DFT results

DFT (LDA) predicts that ordered InTeCl0.5Br0.5 (Cm, #8) (remark: doubtful: it includes the strain energy of another functional's geometry) has a heat of formation of -0.6 eV atom⁻¹.
DFT (r2SCAN) gives W4Al3 (I4/mmm, #139) (cell parameters taken from V4Al3) a ⟨dNN⟩ of 2.630 Å and a ⟨dNN⟩ (W site, 9-fold coordination) of 2.668 Å.
HSEsol gives MgVBr6 (R-3, #148) (+1.5% (0001) biaxial strain) a net magnetization of 0.1 μ_B/atom.
PBEsol+DMFT gives Ti6CrMn5 (Cmmm, #65) a largest lasting magnetic moment of any d shell in the paramagnetic regime of 1.313 Bohr magnetons, a maximum instantaneous local moment of a d shell of 2.359 Bohr magnetons and a quasi-particle mass in units of the bare band mass of 1.892.
hybrid DFT (HSE06) predicts that La2GaTe (R-3m, #166) has a V/N of 33 Å³/atom.
DFT (PBEsol) predicts that V2GaS4 (I41/amd) (+2% uniaxial strain along [110], other dimensions held) has a ⟨dNN⟩ of 2.333 Å, a shortest V–neighbor distance in the first coordination shell of 2.417 Å and a longest center-to-vertex distance in the V coordination polyhedron of 2.429 Å.
hybrid DFT (HSE06) predicts that CoAu3Ni3 (Imm2) (remark: doubtful: it includes the strain energy of another functional's geometry) has a heat of formation of 0.0 eV atom⁻¹.
TM predicts that CoPt3Al12 (P4/mmm, #123) (remark: doubtful: it includes the strain energy of another functional's geometry) has a heat of formation of -0.4 eV atom⁻¹.